Relaxed structures from a DFT study of Sb on Rh's site at the 1/2⟨110⟩ edge dislocation in Rh (Fm-3m)

They can include metastable forms and reference structures, such as a clean host or a free molecule. Learned potentials proposed many of the starting structures, and made any amorphous part.

The defect in the perfect supercell (Rh287Sb), relaxed in PBEsol with the first 48 atoms held:
288
Lattice="21.3903 0 0 10.6951 19.6482 0 0 0 9.2623" pbc="T T T"
Rh 5.348 6.549 0
Rh 8.021 6.549 0
Rh 10.695 6.549 0
Rh 13.369 6.549 0
Rh 9.358 2.183 0.772
Rh 17.38 8.733 0.772
Rh 20.053 8.733 0.772
Rh 22.727 8.733 0.772
Rh 20.053 15.282 0.772
Rh 8.021 4.366 1.544
Rh 10.695 4.366 1.544
Rh 18.717 10.916 1.544
Rh 21.39 10.916 1.544
Rh 9.358 0 2.316
Rh 6.685 6.549 2.316
Rh 9.358 6.549 2.316
Rh 12.032 6.549 2.316
Rh 20.053 13.099 2.316
Rh 16.043 8.733 3.087
Rh 18.717 8.733 3.087
Rh 21.39 8.733 3.087
Rh 24.064 8.733 3.087
Rh 9.358 4.366 3.859
Rh 20.053 10.916 3.859
Rh 5.348 6.549 4.631
Rh 8.021 6.549 4.631
Rh 10.695 6.549 4.631
Rh 13.369 6.549 4.631
Rh 9.358 2.183 5.403
Rh 17.38 8.733 5.403
Rh 20.053 8.733 5.403
Rh 22.727 8.733 5.403
Rh 20.053 15.282 5.403
Rh 8.021 4.366 6.175
Rh 10.695 4.366 6.175
Rh 18.717 10.916 6.175
Rh 21.39 10.916 6.175
Rh 9.358 0 6.947
Rh 6.685 6.549 6.947
Rh 9.358 6.549 6.947
Rh 12.032 6.549 6.947
Rh 20.053 13.099 6.947
Rh 16.043 8.733 7.719
Rh 18.717 8.733 7.719
Rh 21.39 8.733 7.719
Rh 24.064 8.733 7.719
Rh 9.358 4.366 8.49
Rh 20.053 10.916 8.49
Rh 0.023 0.038 0.01
Rh 2.683 0.005 0.003
Rh 5.353 0.003 0.001
Rh 8.023 0 0
Rh 10.693 0 0
Rh 13.362 0.004 0.001
Rh 16.031 0.006 0.002
Rh 18.693 0.037 0.01
Rh 16.042 6.551 0
Rh 18.716 6.552 -0.001
Rh 21.391 6.553 0
Rh 24.065 6.552 0
Rh 8.019 13.087 0.002
Rh 10.696 13.088 0.002
Rh 13.37 13.096 -0.001
Rh 16.044 13.098 0
Rh 18.717 13.098 0
Rh 21.389 13.098 0
Rh 24.062 13.098 0
Rh 26.736 13.097 0
Rh 1.348 2.203 0.776
Rh 4.017 2.186 0.773
Rh 6.686 2.184 0.773
Rh 12.03 2.184 0.773
Rh 14.7 2.187 0.773
Rh 17.368 2.202 0.775
Rh 20.053 2.196 0.77
Rh 6.684 8.731 0.773
Rh 9.358 8.73 0.773
Rh 12.033 8.73 0.773
Rh 14.706 8.731 0.772
Rh 25.401 8.732 0.772
Rh 9.357 15.245 0.798
Rh 12.036 15.278 0.773
Rh 14.709 15.282 0.77
Rh 17.382 15.281 0.771
Rh 22.724 15.281 0.772
Rh 25.397 15.282 0.77
Rh 28.071 15.279 0.772
Rh 2.675 4.368 1.543
Rh 5.349 4.368 1.544
Rh 13.367 4.368 1.544
Rh 16.041 4.367 1.543
Rh 18.716 4.374 1.543
Rh 21.391 4.375 1.543
Rh 8.02 10.909 1.546
Rh 10.697 10.909 1.546
Rh 13.37 10.914 1.544
Rh 16.044 10.915 1.544
Rh 24.063 10.915 1.544
Rh 26.737 10.915 1.544
Rh 13.378 17.466 1.549
Rh 16.05 17.465 1.546
Rh 18.719 17.465 1.544
Rh 21.387 17.465 1.544
Rh 24.056 17.465 1.546
Rh 26.727 17.468 1.549
Rh 10.717 17.465 1.576
Rh 29.387 17.465 1.577
Rh 1.346 0.007 2.316
Rh 4.016 0.002 2.316
Rh 6.687 0.001 2.316
Rh 12.028 0.001 2.316
Rh 14.7 0.003 2.315
Rh 17.369 0.008 2.316
Rh 20.053 0.004 2.314
Rh 4.011 6.55 2.316
Rh 14.707 6.549 2.316
Rh 17.379 6.552 2.315
Rh 20.054 6.551 2.316
Rh 22.729 6.552 2.315
Rh 9.358 13.081 2.328
Rh 12.033 13.096 2.317
Rh 14.708 13.097 2.315
Rh 17.381 13.098 2.315
Rh 22.726 13.098 2.315
Rh 25.399 13.097 2.315
Rh 28.074 13.097 2.317
Rh 2.679 2.186 3.091
Rh 5.35 2.184 3.088
Rh 8.022 2.183 3.088
Rh 10.694 2.184 3.088
Rh 13.366 2.185 3.088
Rh 16.038 2.187 3.09
Rh 18.713 2.188 3.082
Rh 21.393 2.188 3.082
Rh 5.348 8.732 3.088
Rh 8.021 8.73 3.089
Rh 10.695 8.73 3.089
Rh 13.369 8.732 3.088
Rh 10.698 15.278 3.096
Rh 13.374 15.279 3.086
Rh 16.046 15.28 3.087
Rh 18.717 15.282 3.087
Rh 21.389 15.281 3.087
Rh 24.061 15.281 3.086
Rh 26.733 15.28 3.086
Rh 29.409 15.278 3.096
Rh 4.012 4.368 3.86
Rh 6.685 4.366 3.86
Rh 12.031 4.367 3.86
Rh 14.704 4.368 3.86
Rh 17.378 4.37 3.859
Rh 20.053 4.367 3.859
Rh 22.729 4.37 3.859
Rh 6.682 10.912 3.86
Rh 9.358 10.914 3.859
Rh 12.033 10.912 3.86
Rh 14.708 10.914 3.859
Rh 17.381 10.915 3.859
Rh 22.726 10.915 3.859
Rh 25.399 10.914 3.859
Rh 12.055 17.465 3.861
Rh 14.718 17.465 3.86
Rh 17.383 17.465 3.859
Rh 20.053 17.465 3.859
Rh 22.723 17.465 3.86
Rh 25.389 17.465 3.859
Rh 28.051 17.466 3.858
Rh 30.748 17.465 3.859
Rh 0.002 0.004 4.622
Rh 2.679 0.002 4.633
Rh 5.351 0.002 4.633
Rh 8.022 0.001 4.632
Rh 10.694 0.001 4.632
Rh 13.365 0.002 4.632
Rh 16.037 0.003 4.633
Rh 18.713 0.004 4.622
Rh 16.043 6.55 4.631
Rh 24.064 6.55 4.631
Rh 18.716 6.552 4.63
Rh 21.391 6.552 4.63
Rh 8.018 13.094 4.637
Rh 10.698 13.094 4.637
Rh 13.374 13.095 4.628
Rh 16.045 13.097 4.63
Rh 18.717 13.098 4.631
Rh 21.389 13.098 4.631
Rh 24.061 13.098 4.63
Rh 26.733 13.096 4.628
Rh 1.337 2.185 5.402
Rh 4.012 2.185 5.404
Rh 6.685 2.184 5.404
Rh 12.03 2.184 5.404
Rh 14.703 2.185 5.404
Rh 17.379 2.186 5.402
Rh 20.053 2.201 5.391
Rh 6.683 8.73 5.403
Rh 9.358 8.731 5.403
Rh 12.033 8.73 5.404
Rh 14.705 8.733 5.403
Rh 25.401 8.733 5.403
Rh 9.358 15.278 5.404
Rh 12.042 15.274 5.403
Rh 14.712 15.279 5.403
Rh 17.383 15.281 5.403
Rh 22.724 15.281 5.403
Rh 25.395 15.28 5.402
Rh 28.065 15.276 5.402
Rh 10.719 17.466 6.142
Rh 29.39 17.465 6.143
Rh 2.675 4.368 6.175
Rh 5.348 4.367 6.175
Rh 13.368 4.367 6.175
Rh 16.041 4.368 6.175
Rh 18.715 4.373 6.173
Rh 21.392 4.373 6.173
Rh 8.021 10.908 6.176
Rh 10.695 10.908 6.176
Rh 13.37 10.914 6.176
Rh 16.045 10.913 6.175
Rh 24.062 10.914 6.174
Rh 26.737 10.914 6.176
Rh 13.38 17.462 6.17
Rh 16.05 17.465 6.172
Rh 18.72 17.465 6.175
Rh 21.388 17.465 6.175
Rh 24.056 17.465 6.172
Rh 26.729 17.464 6.169
Rh 1.34 0.004 6.946
Rh 4.014 0 6.949
Rh 6.688 0.001 6.947
Rh 12.029 0.001 6.947
Rh 14.702 0 6.948
Rh 17.375 0.004 6.945
Rh 20.054 0.036 6.921
Rh 4.011 6.55 6.946
Rh 14.705 6.551 6.946
Rh 17.379 6.551 6.945
Rh 20.053 6.552 6.946
Rh 22.728 6.552 6.946
Rh 9.358 13.086 6.948
Rh 12.043 13.08 6.943
Rh 14.712 13.095 6.946
Rh 17.381 13.098 6.946
Rh 22.725 13.098 6.946
Rh 25.395 13.096 6.946
Rh 28.063 13.08 6.943
Rh 2.675 2.186 7.719
Rh 5.349 2.184 7.719
Rh 8.022 2.183 7.719
Rh 10.694 2.184 7.719
Rh 13.367 2.185 7.718
Rh 16.041 2.186 7.719
Rh 18.715 2.194 7.716
Rh 21.392 2.195 7.717
Rh 5.346 8.73 7.718
Rh 8.021 8.73 7.719
Rh 10.695 8.729 7.719
Rh 13.37 8.731 7.719
Rh 10.718 15.245 7.709
Rh 29.388 15.244 7.708
Rh 13.38 15.276 7.716
Rh 16.049 15.278 7.718
Rh 18.718 15.282 7.719
Rh 21.388 15.282 7.718
Rh 24.058 15.279 7.718
Rh 26.728 15.277 7.716
Rh 4.013 4.368 8.49
Rh 6.685 4.366 8.49
Rh 12.031 4.367 8.491
Rh 14.704 4.368 8.489
Rh 17.378 4.373 8.488
Rh 20.053 4.371 8.489
Rh 22.729 4.373 8.489
Rh 6.682 10.909 8.492
Rh 9.358 10.911 8.492
Rh 12.033 10.909 8.493
Rh 14.708 10.914 8.491
Rh 17.381 10.915 8.49
Rh 22.726 10.916 8.491
Rh 25.399 10.914 8.491
Rh 12.08 17.464 8.489
Rh 14.728 17.466 8.49
Rh 17.379 17.465 8.491
Rh 20.053 17.465 8.491
Rh 22.728 17.465 8.49
Rh 25.378 17.465 8.49
Rh 28.026 17.466 8.492
Sb 30.748 17.465 8.491
